| crystal | case | theory | remark | result |
|---|---|---|---|---|
| amorphous SiO2 surface with an OH density of 4.1 nm⁻² | reaction [C7H17NO2Si]H* + Hf(NMe2)4 → [C7H17NO2Si]Hf(NMe2)3* + HNMe2 (Hf(NMe2)4 = tetrakis(dimethylamido)hafnium) at a full inhibitor layer of (3-aminopropyl)triethoxysilane (bound by APTES + H* → SiC7H18NO2* + C2H6O; 1.4 per nm²), less one molecule per cell,, supercell area of 1.45 nm² | rev-vdW-DF2//r2SCAN+rVV10 | not checked against measurements; one patch of a glass that a learned potential made; other bonds change too; the slab has a lower form | ΔE, separated reactants → adsorbed products -0.70 eV; reaction energy from the separated reactants to the separated products -0.04 eV |
| reaction IrCl* → Ir* + Cl* on Ir(111) precovered with 7.8 CO per nm² | A = 1.03 nm² | RPBE//rev-vdW-DF2 | this method puts whole depositions too far uphill; the layer rearranges into a higher form than its reference, and a lower one may exist | ΔrE for separately adsorbed species 1.13 eV |
| reaction Ti(N(CH3)2)2Cp(NH)* + H* → Ti(N(CH3)2)Cp(NH)* + HN(CH3)2* on N/Ti-terminated TiN(100) | - | r2SCAN+rVV10//rev-vdW-DF2 | this method puts whole depositions too far uphill | ΔrE for separately adsorbed species -1.10 eV |
| SiBr2CH3* → CH3* + SiBr2* on the Si-terminated TiSi(210) surface (b < c < a) | - | RPBE//rev-vdW-DF2 | not checked against measurements | ΔrE for separately adsorbed species 0.86 eV |
| Re(0001) with 3.8 F/nm² on the terrace | etch step *ReF5 + *F → ReF6(g) (the Re is an adatom, and takes F from the terrace), cell area 1.05 nm² | rev-vdW-DF2//r2SCAN+rVV10 | not checked against measurements; the product is barely a minimum | reaction energy to the adsorbed products, before desorption 1.04 eV |
| a-Si3N4 with 4.3 NH2/nm² and 4.3 NH/nm² | reaction N-H* + Ru(EtCp)(dmpd) → N-Ru(EtCp)* + Hdmpd (Ru(EtCp)(dmpd) = (2,4-dimethylpentadienyl)(ethylcyclopentadienyl)ruthenium) at a full inhibitor layer of acetic acid (bound by AcOH + NH2* → C2H3O2* + NH3; 4.3 per nm²), supercell area of 1.16 nm² | r2SCAN+rVV10 | not checked against measurements; its edge-sharing tetrahedra may be unusually reactive; one patch of a glass that a learned potential made; the slab has a lower form | ΔE, separated reactants → adsorbed products 0.46 eV; reaction energy from the separated reactants to the separated products 1.58 eV |
| the reaction CHCHCHC* → CHCHC* + CH* on Si-terminated HfSi(210) (axes b < c < a) | - | rev-vdW-DF2 | not checked against measurements | ΔrE for separately adsorbed species 0.25 eV |
| bare tungsten(110) | reaction [C6H13S]* + Mo(CO)6 → [C6H13S]Mo(CO)5* + CO at a full inhibitor layer of hexanethiol (bound by HexSH → C6H13S* + ½ H2; 6.1 per nm²), less one molecule per cell,, supercell area of 1.48 nm² | rev-vdW-DF2//r2SCAN+rVV10 | not checked against measurements; other bonds change too; the reference layer relaxed to a lower form | ΔE, separated reactants → adsorbed products -1.41 eV; reaction energy from the separated reactants to the separated products 0.06 eV |